DFT results

According to r²SCAN+rVV10, the reaction Mo(cht)(CO)3 → C10H7MoO3* + H* (by C-H scission, on the surface's metal atoms; Mo(cht)(CO)3 = tricarbonyl(cycloheptatriene)molybdenum) on bare cubic TaN(100), distorted (1.54 nm² cell) (remark: a structure isn't fully relaxed; the ideal slab's distortion is peculiar to this cell) has a Bader charge on the reacting Ta atom in the transition state of 2.16 e, a Bader charge on the reacting C atom in the transition state of -0.39 e and a Bader charge on the reacting H atom in the transition state of -0.26 e.